When an O vacancy with added NH near the interface of amorphous Al2O3 on ZnO(11-20) (0.5 Å into the amorphous Al2O3 from interface 1) is calculated with HSE06 (remark: one site in one model; not checked against measurements), the energy released on binding a free NH radical (positive if bound), charge 0 throughout is 5.94 eV.

When a NH-decorated S vacancy near the interface of amorphous HfO2 on a WS2 monolayer (1.5 Å into the monolayer WS2 from interface 1) is calculated with r2SCAN+rVV10 (remark: one site in one model; the passivant doesn't stay bonded at the defect; includes a wider rearrangement of the stack; not checked against measurements), the energy released on binding a free NH radical (positive if bound), charge 0 throughout is 6.91 eV, the binding energy (positive if bound) relative to a free NH radical (Fermi level at the VBM of monolayer WS2) is 7.12 eV, the binding energy (positive if bound) relative to a free NH radical (Fermi level at mid-gap of monolayer WS2) is 6.91 eV and the binding energy (positive if bound) relative to a free NH radical (Fermi level at the CBM of monolayer WS2) is 6.54 eV.